Computed values

Calculations on He bound to the Ti vacancy in cubic TiC (space group Fm-3m, no. 225) (He coordinated by 5 Ti and 14 C, host C displaced from the lattice sites) with DFT-r2SCAN yield a shortest He-Ti distance of 2.35 Å, a shortest He-C distance of 2.44 Å, a distance of He from the nearest ideal C site (a vacated one) of 0.01 Å and a distance of He from the nearest vacated Ti site of 2.2 Å.

Calculations on Na_Nb in hexagonal NbSi2 (space group P6_222, no. 180) (chemical potentials bounded by the elemental phases or spontaneous vacancy formation, competing compounds not considered) with RPBE on r2SCAN geometries (remark: not checked against measurements) yield a solution energy (Nb-rich, Na from bulk Na) of 4.14 eV and a solution energy (Si-rich, Na from bulk Na) of 2.56 eV.